{"formula": "Na2W2O7", "sg": "Cmce", "xc": "G0W0 from r2SCAN (with r2SCAN's spin-orbit coupling added)", "theoretical minimum direct band gap (G0W0+SOC) [eV]": 6.19, "theoretical G0W0+SOC direct–fundamental gap difference [eV]": 0.00}
{"formula": "TiTa(PO₄)₃", "sg": "R3c", "case": "start: r²SCAN", "xc": "G0W0 from r2SCAN", "minimum direct G0W0 band gap (r2SCAN starting point) [eV]": 5.78, "G₀W₀/r²SCAN gap difference E_g(direct) − E_g(fundamental) [eV]": 0.00}
{"formula": "Ti4NbN5", "sg": "I4/m", "case": "compare: mixture", "xc": "BEEF-vdW against the same mixture relaxed again", "E(compound) − E(competing-phase mixture) in BEEF-vdW [meV per atom]": 33}
{"formula": "Pd₃SiTe₅", "sg": "P31m", "xc": "r²SCAN", "mass density [g/cm^3]": 7.39, "decomposition energy (negative if stable) [meV per atom]": 126, "cohesive energy [eV per atom]": 3.38, "electronic density of states at the Fermi level N(E_F) [per eV per atom]": 0.36}
{"formula": "Ti4WC4N", "sg": "C2/m", "case": "(31-2) surface", "xc": "r²SCAN", "work function Φ [eV]": 3.61}
{"formula": "YHfN₂", "sg": "R3̄m", "case": "neutral N monovacancy", "xc": "r2SCAN with the RPA's correction", "RPA-corrected vacancy formation energy of the most electronegative element [eV]": 4.25}
{"formula": "BaFeO₄", "sg": "Pnma", "xc": "HSE", "magnetization M [μB/atom]": 0.00}
{"formula": "MnGa₁₅As₁₅Se", "sg": "R3m", "xc": "r²SCAN", "mass density [g/cm^3]": 5.21, "decomposition energy (negative if stable) [meV per atom]": 26, "cohesive energy [eV per atom]": 3.31}
{"formula": "FeCo₂Ni₂", "sg": "P4/mmm", "xc": "r²SCAN", "E_form [eV per atom]": -0.07}
{"formula": "CsSn2Br5", "sg": "I4/mcm", "case": "(310) surface", "xc": "r2SCAN+rVV10", "surface formation energy [J/m²]": 0.24}
{"formula": "ZnBe3Te4", "sg": "P-43m", "case": "interstitial H", "xc": "the study of a defect (r2SCAN, against HSE06's band edges)", "defect formation energy E_f (E_F at midgap, most favorable chemical potentials) [eV]": 1.67}
{"formula": "BiGeSbO₆", "sg": "P312", "xc": "HSE", "magnetization M [μB/atom]": 0.00}
{"formula": "Ti₂Fe₃Zn", "sg": "P3̄m1", "case": "(022̄1) surface", "xc": "r²SCAN", "surface formation energy [J/m²]": 2.14}
{"formula": "half-Heusler ScNiSb", "sg": "F-43m", "xc": "r²SCAN", "average volume per atom [Å3/atom]": 18.7}
{"formula": "NaGdI₄", "sg": "P2/c", "xc": "PBEsol, at the ground state's structure", "Ce(III) 5d level depth below E_C (est.) [eV]": 0.90}
{"formula": "Y₃BiS₆", "sg": "P2₁/m", "case": "(301̄) surface", "xc": "r²SCAN", "surface formation energy [J/m²]": 0.54}